Task: estimate the r2SCAN+rVV10 result for a-Hf24.2Al16.8O30.1N28.9 (remark: a learned potential made the glass).
Answer: harmonic heat capacity (500 K) 0.384 J/(g K) and harmonic heat capacity (600 K) 0.400 J/(g K)

Task: estimate the r²SCAN result for FeCoB amorphous alloy (atomic ratio Fe:Co:B = 42:25:33) (remark: a learned potential made the glass).
Answer: harmonic heat capacity (500 K) 0.551 J/(g K) and harmonic heat capacity (600 K) 0.564 J/(g K)

Task: estimate the r2SCAN+rVV10 result for a-Al28.4Si12.8O40N18.8 (remark: a learned potential made the glass).
Answer: harmonic heat capacity (500 K) 0.996 J/(g K) and harmonic heat capacity (600 K) 1.06 J/(g K)

Q: What does r2SCAN+rVV10 give for a-SiB0.354C0.5N0.229 (mass density 2.721 g cm⁻³) (remark: a learned potential made the glass)?
A: The harmonic heat capacity (100 K) is 0.207 J/(g K), the harmonic heat capacity (150 K) is 0.382 J/(g K), the harmonic heat capacity (200 K) is 0.539 J/(g K), the harmonic heat capacity (250 K) is 0.670 J/(g K), the harmonic heat capacity (300 K) is 0.776 J/(g K) and the harmonic heat capacity (400 K) is 0.928 J/(g K).

Q: What does r2SCAN+rVV10 give for a-Si24.3Al13Zr3.2O29.1N30.3 (remark: a learned potential made the glass)?
A: The harmonic heat capacity (100 K) is 0.192 J/(g K), the harmonic heat capacity (150 K) is 0.339 J/(g K), the harmonic heat capacity (200 K) is 0.470 J/(g K), the harmonic heat capacity (250 K) is 0.582 J/(g K), the harmonic heat capacity (300 K) is 0.674 J/(g K) and the harmonic heat capacity (400 K) is 0.809 J/(g K).

Task: estimate the r2SCAN+rVV10 result for a-Ti21.4Nb8Si2.6O68 (remark: a learned potential made the glass).
Answer: harmonic heat capacity (100 K) 0.224 J/(g K), harmonic heat capacity (150 K) 0.359 J/(g K), harmonic heat capacity (200 K) 0.467 J/(g K), harmonic heat capacity (250 K) 0.549 J/(g K), harmonic heat capacity (300 K) 0.610 J/(g K) and harmonic heat capacity (400 K) 0.692 J/(g K)

Q: What does r2SCAN+rVV10 give for a-BN (mass density 2.735 g cm⁻³) (remark: a learned potential made the glass)?
A: The harmonic heat capacity (500 K) is 1.32 J/(g K) and the harmonic heat capacity (600 K) is 1.47 J/(g K).

Task: estimate the r2SCAN+rVV10 result for a-SbTeS (atomic ratio Sb:Te:S = 19:47:34) (remark: a learned potential made the glass).
Answer: harmonic heat capacity (100 K) 0.194 J/(g K), harmonic heat capacity (150 K) 0.224 J/(g K), harmonic heat capacity (200 K) 0.240 J/(g K), harmonic heat capacity (250 K) 0.248 J/(g K), harmonic heat capacity (300 K) 0.253 J/(g K) and harmonic heat capacity (400 K) 0.258 J/(g K)

Q: What does r2SCAN+rVV10 give for amorphous Ta66Nb18Zr11La5 oxide (remark: a learned potential made the glass)?
A: The harmonic heat capacity (100 K) is 0.141 J/(g K), the harmonic heat capacity (150 K) is 0.207 J/(g K), the harmonic heat capacity (200 K) is 0.259 J/(g K), the harmonic heat capacity (250 K) is 0.298 J/(g K), the harmonic heat capacity (300 K) is 0.328 J/(g K) and the harmonic heat capacity (400 K) is 0.366 J/(g K).

Q: What does r2SCAN+rVV10 give for a-Si35.3Ba5.3O26.8N32.7 (remark: a learned potential made the glass)?
A: The harmonic heat capacity (500 K) is 0.756 J/(g K) and the harmonic heat capacity (600 K) is 0.806 J/(g K).

Task: estimate the r2SCAN+rVV10 result for amorphous As46Ge20Se34 (remark: a learned potential made the glass).
Answer: harmonic heat capacity (500 K) 0.322 J/(g K) and harmonic heat capacity (600 K) 0.324 J/(g K)

Q: What does r²SCAN give for a-TaHfN (atomic ratio Ta:Hf:N = 60:35:5) (remark: a learned potential made the glass; some cells are partly ordered)?
A: The harmonic heat capacity (100 K) is 0.109 J/(g K), the harmonic heat capacity (150 K) is 0.125 J/(g K), the harmonic heat capacity (200 K) is 0.132 J/(g K), the harmonic heat capacity (250 K) is 0.136 J/(g K), the harmonic heat capacity (300 K) is 0.139 J/(g K) and the harmonic heat capacity (400 K) is 0.141 J/(g K).

Task: estimate the r2SCAN+rVV10 result for a-SiC0.127N0.139 (mass density 2.364 g cm⁻³) (remark: a learned potential made the glass).
Answer: harmonic heat capacity (500 K) 0.882 J/(g K) and harmonic heat capacity (600 K) 0.914 J/(g K)

Task: estimate the r2SCAN+rVV10 result for amorphous Hf57Sr43 oxide (remark: a learned potential made the glass).
Answer: harmonic heat capacity (100 K) 0.148 J/(g K), harmonic heat capacity (150 K) 0.210 J/(g K), harmonic heat capacity (200 K) 0.256 J/(g K), harmonic heat capacity (250 K) 0.288 J/(g K), harmonic heat capacity (300 K) 0.311 J/(g K) and harmonic heat capacity (400 K) 0.340 J/(g K)

Task: estimate the r2SCAN+rVV10 result for amorphous Si42Se58 (remark: a learned potential made the glass).
Answer: harmonic heat capacity (100 K) 0.228 J/(g K), harmonic heat capacity (150 K) 0.291 J/(g K), harmonic heat capacity (200 K) 0.333 J/(g K), harmonic heat capacity (250 K) 0.361 J/(g K), harmonic heat capacity (300 K) 0.379 J/(g K) and harmonic heat capacity (400 K) 0.400 J/(g K)

Q: What does r2SCAN+rVV10 give for a-In22.1Zn9.7Sn8.5O59.8 (remark: a learned potential made the glass)?
A: The harmonic heat capacity (100 K) is 0.174 J/(g K), the harmonic heat capacity (150 K) is 0.252 J/(g K), the harmonic heat capacity (200 K) is 0.311 J/(g K), the harmonic heat capacity (250 K) is 0.353 J/(g K), the harmonic heat capacity (300 K) is 0.384 J/(g K) and the harmonic heat capacity (400 K) is 0.422 J/(g K).

Task: estimate the r2SCAN+rVV10 result for a-SiCN:H (25 at.% Si, 42 at.% C, 28 at.% N and 5 at.% H, mass density 2.903 g cm⁻³) (remark: a learned potential made the glass; the alloy has partly unmixed).
Answer: harmonic heat capacity (100 K) 0.142 J/(g K), harmonic heat capacity (150 K) 0.293 J/(g K), harmonic heat capacity (200 K) 0.446 J/(g K), harmonic heat capacity (250 K) 0.589 J/(g K), harmonic heat capacity (300 K) 0.716 J/(g K) and harmonic heat capacity (400 K) 0.922 J/(g K)

Task: estimate the r2SCAN+rVV10 result for a-AsSbTeSe (atomic ratio As:Sb:Te:Se = 26:31:11:32) (remark: a learned potential made the glass).
Answer: harmonic heat capacity (100 K) 0.197 J/(g K), harmonic heat capacity (150 K) 0.226 J/(g K), harmonic heat capacity (200 K) 0.239 J/(g K), harmonic heat capacity (250 K) 0.245 J/(g K), harmonic heat capacity (300 K) 0.249 J/(g K) and harmonic heat capacity (400 K) 0.253 J/(g K)

Q: What does r2SCAN+rVV10 give for a-In37.1Mg3.7O59.3 (remark: a learned potential made the glass)?
A: The harmonic heat capacity (100 K) is 0.167 J/(g K), the harmonic heat capacity (150 K) is 0.245 J/(g K), the harmonic heat capacity (200 K) is 0.304 J/(g K), the harmonic heat capacity (250 K) is 0.345 J/(g K), the harmonic heat capacity (300 K) is 0.375 J/(g K) and the harmonic heat capacity (400 K) is 0.411 J/(g K).

Task: estimate the r2SCAN+rVV10 result for a-Al23Hf14.1O62.8 (remark: a learned potential made the glass).
Answer: harmonic heat capacity (500 K) 0.516 J/(g K) and harmonic heat capacity (600 K) 0.539 J/(g K)

Task: estimate the r2SCAN+rVV10 result for a-La20.2Al12Hf10.7O32N25.1 (remark: a learned potential made the glass).
Answer: harmonic heat capacity (500 K) 0.380 J/(g K) and harmonic heat capacity (600 K) 0.392 J/(g K)

Q: What does r2SCAN+rVV10 give for a-Si25.7Mg8.6B3O59.7N3.1 (remark: a learned potential made the glass)?
A: The harmonic heat capacity (100 K) is 0.272 J/(g K), the harmonic heat capacity (150 K) is 0.433 J/(g K), the harmonic heat capacity (200 K) is 0.568 J/(g K), the harmonic heat capacity (250 K) is 0.681 J/(g K), the harmonic heat capacity (300 K) is 0.774 J/(g K) and the harmonic heat capacity (400 K) is 0.914 J/(g K).

Q: What does r2SCAN+rVV10 give for a-In23.5Sn13.8O62.8 (remark: a learned potential made the glass)?
A: The harmonic heat capacity (100 K) is 0.161 J/(g K), the harmonic heat capacity (150 K) is 0.235 J/(g K), the harmonic heat capacity (200 K) is 0.292 J/(g K), the harmonic heat capacity (250 K) is 0.334 J/(g K), the harmonic heat capacity (300 K) is 0.364 J/(g K) and the harmonic heat capacity (400 K) is 0.402 J/(g K).

Task: estimate the r2SCAN+rVV10 result for amorphous Zn63In37 oxide (remark: a learned potential made the glass).
Answer: harmonic heat capacity (100 K) 0.205 J/(g K), harmonic heat capacity (150 K) 0.289 J/(g K), harmonic heat capacity (200 K) 0.352 J/(g K), harmonic heat capacity (250 K) 0.397 J/(g K), harmonic heat capacity (300 K) 0.428 J/(g K) and harmonic heat capacity (400 K) 0.467 J/(g K)

Task: estimate the r2SCAN+rVV10 result for a-Zn35.8Ga11.3O52.8 (remark: a learned potential made the glass).
Answer: harmonic heat capacity (500 K) 0.570 J/(g K) and harmonic heat capacity (600 K) 0.586 J/(g K)

Task: estimate the r2SCAN+rVV10 result for a-Hf20Al10.9Si2.1Ti2.1O64.9 (remark: a learned potential made the glass).
Answer: harmonic heat capacity (500 K) 0.427 J/(g K) and harmonic heat capacity (600 K) 0.445 J/(g K)

Q: What does r2SCAN+rVV10 give for a-Al25.8Hf10.2La1.9O62 (remark: a learned potential made the glass)?
A: The harmonic heat capacity (100 K) is 0.155 J/(g K), the harmonic heat capacity (150 K) is 0.252 J/(g K), the harmonic heat capacity (200 K) is 0.335 J/(g K), the harmonic heat capacity (250 K) is 0.401 J/(g K), the harmonic heat capacity (300 K) is 0.453 J/(g K) and the harmonic heat capacity (400 K) is 0.522 J/(g K).

Q: What does r2SCAN+rVV10 give for a-Hf19.5Al11.5Zr8.8O33.1N27.1 (remark: a learned potential made the glass)?
A: The harmonic heat capacity (500 K) is 0.397 J/(g K) and the harmonic heat capacity (600 K) is 0.413 J/(g K).

Q: What does r²SCAN give for CoTaFe amorphous alloy (atomic ratio Co:Ta:Fe = 79:11:10) (remark: a learned potential made the glass; some cells are partly ordered)?
A: The harmonic heat capacity (100 K) is 0.198 J/(g K), the harmonic heat capacity (150 K) is 0.262 J/(g K), the harmonic heat capacity (200 K) is 0.294 J/(g K), the harmonic heat capacity (250 K) is 0.311 J/(g K), the harmonic heat capacity (300 K) is 0.321 J/(g K) and the harmonic heat capacity (400 K) is 0.332 J/(g K).

Q: What does r2SCAN+rVV10 give for a-SiC:H (22 at.% Si, 46 at.% C and 32 at.% H, mass density 2.333 g cm⁻³) (remark: a learned potential made the glass)?
A: The harmonic heat capacity (100 K) is 0.169 J/(g K), the harmonic heat capacity (150 K) is 0.340 J/(g K), the harmonic heat capacity (200 K) is 0.517 J/(g K), the harmonic heat capacity (250 K) is 0.689 J/(g K), the harmonic heat capacity (300 K) is 0.846 J/(g K) and the harmonic heat capacity (400 K) is 1.10 J/(g K).

Task: estimate the r2SCAN+rVV10 result for a-Al28.3Li8.5Ti5.5O57.7 (remark: a learned potential made the glass).
Answer: harmonic heat capacity (100 K) 0.248 J/(g K), harmonic heat capacity (150 K) 0.434 J/(g K), harmonic heat capacity (200 K) 0.595 J/(g K), harmonic heat capacity (250 K) 0.726 J/(g K), harmonic heat capacity (300 K) 0.827 J/(g K) and harmonic heat capacity (400 K) 0.965 J/(g K)

Q: What does r2SCAN+rVV10 give for a-Si27.9La8.8O51.9N11.4 (remark: a learned potential made the glass)?
A: The harmonic heat capacity (500 K) is 0.675 J/(g K) and the harmonic heat capacity (600 K) is 0.715 J/(g K).